PBEsol run on Mo10Si5P in C2, neutral vacancy on the Mo sublattice (6-fold site), 32-atom supercell, elemental reference states finished: E_form = 1.25 eV
PBEsol run on AuCuF6(0 1 0) slab in P21/c, film 8.3 angstroms in thickness finished: average nearest-neighbor distance = 1.874 Å, height difference between the highest and lowest nuclei in the film = 7.829 Å, closest atom–atom distance = 1.730 Å
PBEsol run on KHBr2(11-20) slab in P63/mmc, film 12.8 angstroms in thickness finished: specific surface energy = 0.11 J m⁻²
LDA run on Ti2Mo3(11-20) slab in R-3m, film 8.8 angstroms in thickness finished: E_vac − EF = 4.96 eV